Simulation summary

1. RbAuTiTe3 (P21/m): r²SCAN+rVV10 volume per atom 29.7 Å³/atom
2. orthorhombic Al2Ba (Imma): PBE volume per atom 27.2 Å³/atom
3. orthorhombic BeSiN2 (Pna21): DD-r²SCANH calculated band gap 7.53 eV
4. monoclinic P2O5 (C2): r²SCAN+rVV10 bulk modulus B0 42 GPa [measured: P2O5 (amorphous): bulk modulus = 24.8 GPa (293 K)]